Calculated properties

elementary step CH3CH(CH3)OH* → CH3CH(CH3)O* + H* on CH2CHCH2-covered Ru(0001) with 2.9 preadsorbed CH2CHCH2 per nm², cell cross-section 1.02 nm^2 by harmonic transition-state theory on RPBE//rev-vdW-DF2 (remark: may be too fast, as any rise to the separated fragments isn't counted; the reactant is unbound in this method, so this means little) → log10 of the forward rate constant in s⁻¹ (200 °C) 7.6, log10 of the forward rate constant in s⁻¹ (300 °C) 8.5, log10 of the forward rate constant in s⁻¹ (400 °C) 9.2
reaction IrCl(CO)3* → Ir(CO)3* + Cl* on Si-terminated IrSi(011) (axes b < a < c) precovered with 7.6 CH3 per nm², cell cross-section 1.57 nm^2 by harmonic transition-state theory on RPBE//rev-vdW-DF2 (remark: an adsorbed state may be short-lived; the saddle has no imaginary mode on a rigid slab; the surface itself rearranges; the layer rearranges into a higher form than its reference, and a lower one may exist; may be too fast, as any rise to the separated fragments isn't counted; the reactant is unbound in this method, so this means little) → log10 of the forward rate constant in s⁻¹ (200 °C) -25.0, log10 of the forward rate constant in s⁻¹ (300 °C) -19.1, log10 of the forward rate constant in s⁻¹ (400 °C) -15.0
SiF3CH3(ads) → CH3(ads) + SiF3(ads) on mixed-terminated (Co/Si) CoSi2(110) by harmonic transition-state theory on RPBE//rev-vdW-DF2 (remark: DFT didn't follow the whole path; the reactant is unbound in this method, so this means little) → log10 of the forward rate constant in s⁻¹ (200 °C) -3.8, log10 of the forward rate constant in s⁻¹ (300 °C) -1.2, log10 of the forward rate constant in s⁻¹ (400 °C) 0.7
reaction SiH3Cl* → SiH3* + Cl* on Si-terminated tetragonal MoSi2(112) precovered with 3.6 (Cp) per nm², cell cross-section 1.65 nm^2 by harmonic transition-state theory on rev-vdW-DF2 (remark: this method missed its lab check on clean surfaces' barriers; the barrier may be too high, as the path starts above the reactants' lowest state; the layer rearranges into a higher form than its reference, and a lower one may exist; the search may have missed a lower arrangement of the layer) → log10 of the forward rate constant in s⁻¹ (200 °C) -1.3, log10 of the forward rate constant in s⁻¹ (300 °C) 0.9, log10 of the forward rate constant in s⁻¹ (400 °C) 2.5, log10 of the reaction probability per collision from the gas (300 °C, if the layer doesn't block it) -12.5
Ni(CO)4* decomposition to Ni(CO)3* + CO* on an Ni-terminated δ-Ni2Si(100) slab with axes labelled so that b < a < c by harmonic transition-state theory on optB88-vdW//rev-vdW-DF2 (remark: the same calculation in rev-vdW-DF2 missed its lab check on barriers; it probably has a faster way to split; no saddle, as the path falls straight to the products) → log10 of the forward rate constant in s⁻¹ (200 °C) 9.9, log10 of the forward rate constant in s⁻¹ (300 °C) 10.2, log10 of the forward rate constant in s⁻¹ (400 °C) 10.5, log10 of the backward rate constant in s⁻¹ (300 °C, per site at unit coverages) -4.7, log10 of the reaction probability per collision from the gas (300 °C) 0.0
the reaction Ti(N(CH3)2)2(NH3)(Cp)* → Ti(HN(CH3)2)(N(CH3)2)(NH2)(Cp)* on N/Ti-terminated TiN(100) by harmonic transition-state theory on RPBE//rev-vdW-DF2 (remark: only an estimate, as no saddle converged; further bonds break past the saddle) → log10 of the forward rate constant in s⁻¹ (200 °C) -0.7, log10 of the forward rate constant in s⁻¹ (300 °C) 1.6, log10 of the forward rate constant in s⁻¹ (400 °C) 3.2, log10 of the backward rate constant in s⁻¹ (300 °C) 0.5
the reaction Sc(acac)3* → Sc(CH3C(O)CHC(CH2)O)(acac)2* + H* on Al/Sc-terminated Al3Sc(111) precovered with 3.4 C2H5 per nm², 2.03 nm² cell, acac: acetylacetonate by harmonic transition-state theory on r2SCAN+rVV10//rev-vdW-DF2 (remark: the same calculation in rev-vdW-DF2 missed its lab check on clean surfaces' barriers; the layer rearranges into a higher form than its reference, and a lower one may exist; may be too fast, as any rise to the separated fragments isn't counted) → log10 of the forward rate constant in s⁻¹ (200 °C) 3.5, log10 of the forward rate constant in s⁻¹ (300 °C) 5.3, log10 of the forward rate constant in s⁻¹ (400 °C) 6.6
the reaction MoOCl4* → MoOCl3* + Cl* on Si-terminated Mo3Si(110) precovered with 14.8 H per nm², 1.35 nm² cell by harmonic transition-state theory on r2SCAN+rVV10//rev-vdW-DF2 (remark: the same calculation in rev-vdW-DF2 missed its lab check on clean surfaces' barriers; the layer rearranges into a higher form than its reference, and a lower one may exist; it may split as it lands; the saddle has no imaginary mode on a rigid slab; may be too fast, as any rise to the separated fragments isn't counted) → log10 of the forward rate constant in s⁻¹ (200 °C) 11.1, log10 of the forward rate constant in s⁻¹ (300 °C) 11.4, log10 of the forward rate constant in s⁻¹ (400 °C) 11.6
SiH3OCH(CH3)2(ads) → SiH2OCH(CH3)2(ads) + H(ads) on Ti5Si3(0001) with mixed Si/Ti termination by harmonic transition-state theory on r2SCAN+rVV10//rev-vdW-DF2 (remark: the same calculation in rev-vdW-DF2 missed its lab check on barriers; run without spin, with rev-vdW-DF2's change with spin added; the program warned about an electronic state; the saddle has no imaginary mode on a rigid slab; the barrier may be too low, as DFT didn't follow the whole path; it probably has a faster way to split; the saddle is mainly another motion than the bond's breaking) → log10 of the forward rate constant in s⁻¹ (200 °C) 9.3, log10 of the forward rate constant in s⁻¹ (300 °C) 9.9, log10 of the forward rate constant in s⁻¹ (400 °C) 10.4, log10 of the backward rate constant in s⁻¹ (300 °C, per site at unit coverages) 0.3
reaction NiCp(NO)* → Ni(NO)* + (Cp)* on Al/Ni-terminated NiAl(110) precovered with 10.7 H per nm², cell cross-section 0.94 nm^2 by harmonic transition-state theory on r2SCAN+rVV10//rev-vdW-DF2 (remark: the same calculation in rev-vdW-DF2 missed its lab check on clean surfaces' barriers; the layer rearranges into a higher form than its reference, and a lower one may exist; the barrier may be too high, as the path starts above the reactants' lowest state; the saddle has no imaginary mode on a rigid slab; may be too fast, as any rise to the separated fragments isn't counted) → log10 of the forward rate constant in s⁻¹ (200 °C) -26.5, log10 of the forward rate constant in s⁻¹ (300 °C) -19.6, log10 of the forward rate constant in s⁻¹ (400 °C) -14.7
reaction Pt(CH3)2(CO)2* → Pt(CH3)(CO)2* + CH3* on Si-terminated PtSi(011) (axes b < a < c) precovered with 17.7 Pt per nm², cell cross-section 1.58 nm^2 by harmonic transition-state theory on rev-vdW-DF2 (remark: this method missed its lab check on clean surfaces' barriers; an adsorbed state may be short-lived; it may split as it lands; may be too fast, as any rise to the separated fragments isn't counted) → log10 of the forward rate constant in s⁻¹ (200 °C) 8.1, log10 of the forward rate constant in s⁻¹ (300 °C) 9.0, log10 of the forward rate constant in s⁻¹ (400 °C) 9.6
reaction Cu(Me-amd)* → Cu(CH3NC(CH3)NCH2)* + H* on Al-terminated θ-CuAl2(001) precovered with 6.8 CH3 per nm², 1.46 nm² cell, Me-amd: N,N'-dimethylacetamidinate by harmonic transition-state theory on rev-vdW-DF2 (remark: this method missed its lab check on clean surfaces' barriers; the surface itself rearranges; the layer rearranges into a higher form than its reference, and a lower one may exist; may be too fast, as any rise to the separated fragments isn't counted) → log10 of the forward rate constant in s⁻¹ (200 °C) -1.9, log10 of the forward rate constant in s⁻¹ (300 °C) 0.7, log10 of the forward rate constant in s⁻¹ (400 °C) 2.6, log10 of the reaction probability per collision from the gas (300 °C, if the layer doesn't block it) 0.0
reaction Rh(CH2CHCHCH2)(Cp)* + O* → Rh(CH2CHCHCH)(Cp)* + OH* on Rh(100) by harmonic transition-state theory on r2SCAN+rVV10//rev-vdW-DF2 (remark: the same calculation in rev-vdW-DF2 missed its lab check on barriers; an adsorbate's ring lies on the surface, and has nearly left its metal) → log10 of the forward rate constant in s⁻¹ (200 °C, per site at unit coverages) 0.2, log10 of the forward rate constant in s⁻¹ (300 °C, per site at unit coverages) 2.2, log10 of the forward rate constant in s⁻¹ (400 °C, per site at unit coverages) 3.6, log10 of the backward rate constant in s⁻¹ (300 °C, per site at unit coverages) -0.3
surface step BH2OC(CH3)(CHC(CH3)(O))* → BHOC(CH3)(CHC(CH3)(O))* + H* on the Co(0001) surface by harmonic transition-state theory on rev-vdW-DF2 (remark: this method missed its lab check on barriers; a lower, chelated state may have been missed) → log10 of the forward rate constant in s⁻¹ (200 °C) 12.3, log10 of the forward rate constant in s⁻¹ (300 °C) 12.6, log10 of the forward rate constant in s⁻¹ (400 °C) 12.8
the reaction SiFI2* → SiI2* + F* on Si-terminated HfSi(210) (axes b < c < a) by harmonic transition-state theory on RPBE//rev-vdW-DF2 → log10 of the forward rate constant in s⁻¹ (200 °C) 6.4, log10 of the forward rate constant in s⁻¹ (300 °C) 7.5, log10 of the forward rate constant in s⁻¹ (400 °C) 8.3, log10 of the backward rate constant in s⁻¹ (300 °C, per site at unit coverages) 5.0
CH3N(CH2)CH3(ads) → CH3N(CH)CH3(ads) + H(ads) on RuAl(110) with mixed Al/Ru termination by harmonic transition-state theory on RPBE//rev-vdW-DF2 → log10 of the forward rate constant in s⁻¹ (200 °C) 11.3, log10 of the forward rate constant in s⁻¹ (300 °C) 11.6, log10 of the forward rate constant in s⁻¹ (400 °C) 11.8, log10 of the backward rate constant in s⁻¹ (300 °C, per site at unit coverages) 7.8
the reaction H2* + Cl* → HCl* + H* on Si-terminated TaSi2(10-12) precovered with 9.2 Cl per nm², 1.53 nm² cell by harmonic transition-state theory on rev-vdW-DF2 (remark: this method missed its lab check on clean surfaces' barriers; the surface itself rearranges; the layer rearranges into a lower form than its reference; the layer rearranges into a higher form than its reference, and a lower one may exist; an adsorbed state may be short-lived; the layer has a lower arrangement that the search missed; may include a further rebuilding of the surface; the layer is metastable) → log10 of the forward rate constant in s⁻¹ (200 °C, per site at unit coverages) -3.5, log10 of the forward rate constant in s⁻¹ (300 °C, per site at unit coverages) -1.3, log10 of the forward rate constant in s⁻¹ (400 °C, per site at unit coverages) 0.3
splitting of CH2OH* into CH2* and OH* on the Ni2Al3(10-11) surface with aluminum as the outermost layer by harmonic transition-state theory on rev-vdW-DF2 (remark: this method missed its lab check on barriers) → log10 of the forward rate constant in s⁻¹ (200 °C) 8.2, log10 of the forward rate constant in s⁻¹ (300 °C) 9.2, log10 of the forward rate constant in s⁻¹ (400 °C) 9.9, log10 of the backward rate constant in s⁻¹ (300 °C, per site at unit coverages) -7.0
the reaction H2* → 2 H* on Ru/Si-terminated CsCl-type RuSi(110) precovered with 8.2 Cl per nm², 0.97 nm² cell by harmonic transition-state theory on RPBE//rev-vdW-DF2 (remark: the layer rearranges into a higher form than its reference, and a lower one may exist; the layer has a lower arrangement that the search missed; the surface itself rearranges; the search may have missed a lower arrangement of the layer) → log10 of the forward rate constant in s⁻¹ (200 °C) 5.0, log10 of the forward rate constant in s⁻¹ (300 °C) 6.4, log10 of the forward rate constant in s⁻¹ (400 °C) 7.3
Al(CH3)2Cl* dissociation into Al(CH3)2* and Cl* on Al-terminated Al3Ta(110) with 8.6 preadsorbed C atoms per nm², cell cross-section 1.4 nm^2 by harmonic transition-state theory on optB88-vdW//rev-vdW-DF2 (remark: the same calculation in rev-vdW-DF2 missed its lab check on clean surfaces' barriers; the surface itself rearranges; an adsorbed state may be short-lived; it may split as it lands; the layer has a lower arrangement that the search missed; may include a further rebuilding of the surface; further bonds break past the saddle) → log10 of the forward rate constant in s⁻¹ (200 °C) 7.8, log10 of the forward rate constant in s⁻¹ (300 °C) 8.7, log10 of the forward rate constant in s⁻¹ (400 °C) 9.4
the reaction Al(CH3)* → Al* + CH3* on Al/Rh-terminated RhAl(110) precovered with 5.9 Al(CH3) per nm², 1.01 nm² cell by harmonic transition-state theory on optB88-vdW//rev-vdW-DF2 (remark: the same calculation in rev-vdW-DF2 missed its lab check on clean surfaces' barriers; the barrier may be too high, as the path starts above the reactants' lowest state; the saddle has no imaginary mode on a rigid slab) → log10 of the forward rate constant in s⁻¹ (200 °C) -7.1, log10 of the forward rate constant in s⁻¹ (300 °C) -3.6, log10 of the forward rate constant in s⁻¹ (400 °C) -1.2
Cl transfer from Al(N(CH3)2)Cl* to the Al-terminated D023-ZrAl3(110) surface, forming Al(N(CH3)2)* + Cl* by harmonic transition-state theory on RPBE//rev-vdW-DF2 → log10 of the forward rate constant in s⁻¹ (200 °C) 6.4, log10 of the forward rate constant in s⁻¹ (300 °C) 7.5, log10 of the forward rate constant in s⁻¹ (400 °C) 8.2, log10 of the backward rate constant in s⁻¹ (300 °C, per site at unit coverages) 11.2
reaction CoCp(CO)2* → Co(CO)2* + (Cp)* on Co/Si-terminated CoSi(100) precovered with 6.4 Cl per nm², cell cross-section 1.56 nm^2 by harmonic transition-state theory on r2SCAN+rVV10//rev-vdW-DF2 (remark: the same calculation in rev-vdW-DF2 missed its lab check on clean surfaces' barriers; the surface itself rearranges; the energy of spin polarization is rev-vdW-DF2's; the layer rearranges into a higher form than its reference, and a lower one may exist; DFT didn't follow the whole path; the slab's lower magnetic state isn't used; may be too fast, as any rise to the separated fragments isn't counted) → log10 of the forward rate constant in s⁻¹ (200 °C) -6.3, log10 of the forward rate constant in s⁻¹ (300 °C) -2.9, log10 of the forward rate constant in s⁻¹ (400 °C) -0.5
the reaction Sc(Me-amd)2* + H* → Sc(Me-amd)* + HMe-amd* on Sc/Si-terminated ScSi(010) (axes c < a < b), HMe-amd: N,N'-dimethylacetamidine, Me-amd: N,N'-dimethylacetamidinate by harmonic transition-state theory on rev-vdW-DF2 (remark: this method missed its lab check on barriers; the saddle is only one stage's, and another may be higher; DFT didn't follow the whole path) → log10 of the forward rate constant in s⁻¹ (200 °C, per site at unit coverages) -18.9, log10 of the forward rate constant in s⁻¹ (300 °C, per site at unit coverages) -13.3, log10 of the forward rate constant in s⁻¹ (400 °C, per site at unit coverages) -9.4, log10 of the backward rate constant in s⁻¹ (300 °C, per site at unit coverages) 10.1
reaction MoCp2Cl* → MoCp2* + Cl* on Mo(110) by harmonic transition-state theory on RPBE//rev-vdW-DF2 (remark: an adsorbate's ring lies on the surface, and has nearly left its metal) → log10 of the forward rate constant in s⁻¹ (200 °C) 12.1, log10 of the forward rate constant in s⁻¹ (300 °C) 12.2, log10 of the backward rate constant in s⁻¹ (300 °C, per site at unit coverages) 5.7
bond scission step SiHCl3* → SiHCl2* + Cl* on the Ni/Si-terminated (111) facet of NiSi decorated with Ni adatoms at 7.8 nm⁻², cell cross-section 1.16 nm^2 by harmonic transition-state theory on RPBE//rev-vdW-DF2 (remark: an adsorbed state may be short-lived; it may split as it lands; only an estimate, as no saddle converged) → log10 of the forward rate constant in s⁻¹ (200 °C) 9.9, log10 of the forward rate constant in s⁻¹ (300 °C) 10.3, log10 of the forward rate constant in s⁻¹ (400 °C) 10.6
the reaction NH3* → NH2* + H* on Al/Co-terminated CoAl(110) precovered with 6.6 AlCl per nm², 0.91 nm² cell by harmonic transition-state theory on r2SCAN+rVV10//rev-vdW-DF2 (remark: the same calculation in rev-vdW-DF2 missed its lab check on clean surfaces' barriers; the slab's lower magnetic state isn't used) → log10 of the forward rate constant in s⁻¹ (200 °C) 2.9, log10 of the forward rate constant in s⁻¹ (300 °C) 4.5, log10 of the forward rate constant in s⁻¹ (400 °C) 5.7, log10 of the backward rate constant in s⁻¹ (300 °C, per site at unit coverages) 1.2
the reaction CH4* → CH3* + H* on Si-terminated NbSi2(10-12) precovered with 15.6 Si per nm², 1.53 nm² cell by harmonic transition-state theory on rev-vdW-DF2 (remark: this method missed its lab check on clean surfaces' barriers; an adsorbed state may be short-lived; the layer has a lower arrangement that the search missed; the layer is metastable; may be too fast, as any rise to the separated fragments isn't counted) → log10 of the forward rate constant in s⁻¹ (200 °C) -8.8, log10 of the forward rate constant in s⁻¹ (300 °C) -5.5, log10 of the forward rate constant in s⁻¹ (400 °C) -3.1
surface step AlI2* + CuI* → AlI3* + Cu* on the Al/Cu-terminated (001) surface of η2-CuAl, indexed with b < c < a by harmonic transition-state theory on RPBE//rev-vdW-DF2 (remark: a lower path, on which other bonds change too, may exist) → log10 of the forward rate constant in s⁻¹ (200 °C, per site at unit coverages) 3.3, log10 of the forward rate constant in s⁻¹ (300 °C, per site at unit coverages) 4.9, log10 of the forward rate constant in s⁻¹ (400 °C, per site at unit coverages) 6.0, log10 of the backward rate constant in s⁻¹ (300 °C, per site at unit coverages) 8.0
surface reaction SiH2CH3* → CH3* + SiH2* on C54 TiSi2(131) (Si/Ti termination, a < b < c setting) by harmonic transition-state theory on optB88-vdW//rev-vdW-DF2 (remark: the same calculation in rev-vdW-DF2 missed its lab check on barriers; the saddle has no imaginary mode on a rigid slab) → log10 of the forward rate constant in s⁻¹ (200 °C) 7.6, log10 of the forward rate constant in s⁻¹ (300 °C) 8.5, log10 of the forward rate constant in s⁻¹ (400 °C) 9.1, log10 of the backward rate constant in s⁻¹ (300 °C, per site at unit coverages) 9.8
dissociation of adsorbed CHCHCHCHCHCH into adsorbed CHCHCHCHCCH and H on W(110) by harmonic transition-state theory on optB88-vdW//rev-vdW-DF2 (remark: the same calculation in rev-vdW-DF2 missed its lab check on barriers) → log10 of the forward rate constant in s⁻¹ (200 °C) 11.8, log10 of the forward rate constant in s⁻¹ (300 °C) 12.0, log10 of the forward rate constant in s⁻¹ (400 °C) 12.1, log10 of the backward rate constant in s⁻¹ (300 °C, per site at unit coverages) 3.4
the reaction Si(CH3)3* → Si(CH3)2* + CH3* on Pt(111) by harmonic transition-state theory on r2SCAN+rVV10//rev-vdW-DF2 (remark: the same calculation in rev-vdW-DF2 missed its lab check on barriers) → log10 of the forward rate constant in s⁻¹ (200 °C) 9.1, log10 of the forward rate constant in s⁻¹ (300 °C) 9.7, log10 of the forward rate constant in s⁻¹ (400 °C) 10.1, log10 of the backward rate constant in s⁻¹ (300 °C, per site at unit coverages) 2.8